Computed values

triclinic Hf$_{12}$As$_2$S$_{19}$Se$_3$ in #1 (far pair) was studied in r2SCAN+D3(BJ), where its pair interaction energy E$_{int}$ (negative values indicate attraction) equals -0.104 eV.
Within PBE, monoclinic Si$_9$C$_8$As in #8 (close pair) is found to have a pair interaction energy E$_{int}$ (negative values indicate attraction) of -0.908 eV.
trigonal Al$_7$SnTe$_2$Se$_2$S$_4$ in #156 (close pair) was studied in PBE+D3 (remark: doubtful: it includes the strain energy of another functional's geometry), where its pair interaction energy E$_{int}$ (negative values indicate attraction) equals 0.375 eV.
triclinic GaGe$_8$Si$_3$ in #1 (far pair) was studied in LAK (remark: doubtful: it includes the strain energy of another functional's geometry), where its pair interaction energy E$_{int}$ (negative values indicate attraction) equals -0.065 eV.
monoclinic Y$_7$TiN$_8$ in #8 (far pair) was studied in r2SCAN (remark: doubtful), where its pair interaction energy E$_{int}$ (negative values indicate attraction) equals -0.061 eV.
monoclinic Li$_8$BC$_7$ in #12 (far pair) was studied in r2SCAN+D3(BJ) (remark: doubtful: it includes the strain energy of another functional's geometry), where its pair interaction energy E$_{int}$ (negative values indicate attraction) equals -0.009 eV.
Within rVV10, monoclinic GeAs$_5$Te$_9$ in #8 (middle pair) is found to have a pair interaction energy E$_{int}$ (negative values indicate attraction) of -0.043 eV.
orthorhombic Si$_8$C$_7$N in #42 (close pair) was studied in PET-OMat-S+D3(BJ) (machine-learned potential), where its pair interaction energy E$_{int}$ (negative values indicate attraction) equals 1.070 eV.
monoclinic Al$_{13}$Ge$_2$P$_{12}$As$_3$ in #8 (close pair) was studied in PBE (remark: doubtful: the reference from which the result counts may be unsound), where its pair interaction energy E$_{int}$ (negative values indicate attraction) equals -0.021 eV.
Within r2SCAN, Na9Cd2Ag16 in P-62m (far pair) (remark: doubtful) is found to have a pair interaction energy E$_{int}$ (negative values indicate attraction) of -0.040 eV.
Within PET-MAD-S 1.6 (machine-learned potential), triclinic B$_2$Si$_{13}$Sn$_{15}$ in #1 (middle pair) is found to have a pair interaction energy E$_{int}$ (negative values indicate attraction) of -0.119 eV.
Within PBEsol, rhombohedral In$_2$Si$_{25}$C$_{27}$ in #160 (far pair) (remark: doubtful) is found to have a pair interaction energy E$_{int}$ (negative values indicate attraction) of -0.349 eV.
Within r2SCAN, triclinic Y$_2$Sc$_2$Si$_2$O$_9$F in #1 (close pair) (remark: doubtful: it includes the strain energy of another functional's geometry) is found to have a pair interaction energy E$_{int}$ (negative values indicate attraction) of -1.836 eV.
Within PBE, trigonal Pt$_4$S$_2$SbSe$_5$ in #156 (far pair) (remark: doubtful: it includes the strain energy of another functional's geometry) is found to have a pair interaction energy E$_{int}$ (negative values indicate attraction) of -0.149 eV.
Sn2Pt2SbS7 in P3m1 (far pair) was studied in PBE+D3(BJ) (remark: doubtful), where its pair interaction energy E$_{int}$ (negative values indicate attraction) equals 0.859 eV.
Within revPBE+D3(BJ), In2Ga9GeAs12 in Cm (close pair) (remark: doubtful: it includes the strain energy of another functional's geometry) is found to have a pair interaction energy E$_{int}$ (negative values indicate attraction) of 0.096 eV.
Within r2SCAN, triclinic In$_8$O$_{11}$N in #1 (middle pair) (remark: doubtful: the cells may differ in a second way, such as a distortion that only some of them made, so their differences needn't come from the stated change) is found to have a pair interaction energy E$_{int}$ (negative values indicate attraction) of 0.200 eV.
Within PET-OMAD-S (machine-learned potential), monoclinic Ta$_6$S$_6$AsSe$_5$ in #8 (far pair) (remark: doubtful: it includes the strain energy of another functional's geometry) is found to have a pair interaction energy E$_{int}$ (negative values indicate attraction) of -0.053 eV.
trigonal Ge$_3$Sc$_6$Sb$_6$As$_2$Te$_{19}$ in #157 (middle pair) was studied in PET-OMat-S (machine-learned potential) (remark: doubtful: it includes the strain energy of another functional's geometry), where its pair interaction energy E$_{int}$ (negative values indicate attraction) equals 0.073 eV.
Within r2SCAN, Li7ZnSi4 in Cm (middle pair) (remark: doubtful) is found to have a pair interaction energy E$_{int}$ (negative values indicate attraction) of 0.004 eV.
Within SevenNet-l3i5 (machine-learned potential), trigonal Zn$_7$InS$_8$ in #156 (middle pair) is found to have a pair interaction energy E$_{int}$ (negative values indicate attraction) of 0.537 eV.
monoclinic Sr$_3$Mg$_5$AlSb$_6$ in #12 (close pair) was studied in MACE-MPA-0+D3(BJ) (machine-learned potential), where its pair interaction energy E$_{int}$ (negative values indicate attraction) equals 0.174 eV.
Within PET-OMat-S (machine-learned potential), trigonal Hf$_4$S$_5$ClSe$_2$ in #156 (middle pair) (remark: doubtful: it includes the strain energy of another functional's geometry) is found to have a pair interaction energy E$_{int}$ (negative values indicate attraction) of 0.123 eV.
monoclinic Si$_6$ON$_7$ in #6 (far pair) was studied in PET-OMat-S+D3(BJ) (machine-learned potential), where its pair interaction energy E$_{int}$ (negative values indicate attraction) equals 1.679 eV.